Calculated properties

3C-SiC (space group F-43m), neutral silicon vacancy defect, supercell of 54 atoms, under carbon-rich conditions
functional: PBE+D3(BJ)
remark: doubtful: it includes the strain energy of another functional's geometry
ΔE_f: 6.98 eV

Hf3ZrO8 (space group P-42m), indium-on-zirconium substitution, site fraction 1/4
functional: r²SCAN+rVV10
remark: doubtful: it includes the strain energy of another functional's geometry
substitutional energy: 8.27 eV

LaAg (space group Pm-3m)
functional: DFT-PBEsol
N(E) within ~0.4 eV of E_F: 1.090 states/eV per atom

(0 0 1) BaFe2Se3 surface (space group Pnma), 8.9 Å thin film
functional: DFT-PBEsol
remark: not the ground state
max. atomic spin moment m_s: 2.951 μB

TiZrN2 (space group P4/mmm), neutral titanium vacancy defect, supercell of 32 atoms
functional: DFT-r2SCAN
average outward movement of the atoms coordinating the defect site: 0.134 angstrom
greatest distance moved by any host atom: 0.136 angstrom

(0 0 1) MnP-type IrSi surface (space group Pnma), 9.4 Å thin film
functional: DFT-PBEsol
avg. NN distance r_NN: 2.384 angstrom
vertical distance between the film's topmost and bottommost nuclei: 8.235 angstrom
min. internuclear distance: 2.373 angstrom

Sn2Ge3Si7 (space group Cm)
functional: DFT-r2SCAN
calculated band gap E_g: 0.42 eV

Ag2BrCl (space group P4/mmm)
functional: vdW-DF-cx
volume per atom: 22.4 A^3/atom

ZrSeTe (space group P3m1), nanosheet, 3L
functional: DFT (LDA)
N(E) within ~0.2 eV of E_F: 0.253 states/eV per atom

InBP2 (space group P3m1), (11-20) surface, 3.7 Å film
functional: DFT-PBE
surface formation energy: 0.05 J/m2

In2Ga2AlSb3As2 (space group Cm)
functional: TPSS
remark: doubtful: it includes the strain energy of another functional's geometry
energy of mixing ΔE_mix (reference states: In2Ga2AlSb5 and In2Ga2AlAs5, both in space group Cm): 16.54 meV/atom

(11-20) ScInN2 surface (space group R-3m), 9.9 Å thin film
functional: HSEsol
ionization energy: 4.92 eV

WSiGe (space group Pmmn)
functional: DFT-PBE
N(E) within ~0.4 eV of E_F: 0.218 states/eV per atom

(11-20) InGaPAs surface (space group R3m), 4.1 Å thin film
functional: PW91
ionization energy: 5.29 eV

ScGaAlN3 (space group P3m1), cadmium-on-gallium substitution (site 2 of 2), site fraction 1/6
functional: DFT (LDA)
remark: doubtful
net spin magnetisation per cell: 0.000 μB
max. atomic spin moment m_s: 0.000 μB

Sb2SSeTe (space group R3m), sheet, 1 layer
functional: r²SCAN+D3(BJ)
remark: doubtful
E_vac − E_CBM: 4.87 eV

In2Al2AsPSb2 (space group Pmm2), Sn substituting for Al (next to 2 P and 2 Sb), 12.5% Sn
functional: DFT-PBE
lattice constant a: 4.364 angstrom
lattice parameter b: 4.373 angstrom
unit-cell parameter c: 12.32 angstrom
average distance from the dopant site to its 4 nearest neighbors: 2.789 angstrom
volume change per atom: 2.092 %

matlockite (PbFCl) (space group P4/nmm), selenium-on-chlorine substitution, site fraction 1/8
functional: DFT-r2SCAN
lattice constant a: 4.121 angstrom
unit-cell parameter c: 7.282 angstrom
average distance from the dopant site to its 13 nearest neighbors: 3.332 angstrom
volume change per atom: 1.182 %

chalcopyrite MgSnAs2 (space group I-42d), (110) surface, 6.5 Å film
functional: DFT-r2SCAN
surface formation energy: 0.69 J/m2

TiSi2O6 (space group C222)
functional: DFT-PBE
calculated band gap E_g: 4.11 eV

WMo2 (space group I4/mmm), (110) surface, 6.7 Å film
functional: DFT-r2SCAN
calculated band gap E_g: 0.00 eV

Sn2Ge3Si3 (space group P1), neutral germanium vacancy defect (next to 2 Ge and 2 Si), supercell of 32 atoms
functional: DFT-PBEsol
average outward movement of the atoms coordinating the defect site: -0.582 angstrom
greatest distance moved by any host atom: 2.060 angstrom

(0 1 0) Co4HfZrSi4 surface (space group C2/m), 7.4 Å thin film
functional: DFT-PBEsol
avg. NN distance r_NN: 2.322 angstrom
vertical distance between the film's topmost and bottommost nuclei: 5.896 angstrom
min. internuclear distance: 2.187 angstrom

(1 1 0) α-CaF2 surface, 9.4 Å thin film
functional: HSE06@PBE
calculated band gap E_g: 7.63 eV
lab value: bulk CaF2 (Fm-3m): band gap 12.0 eV (298 K)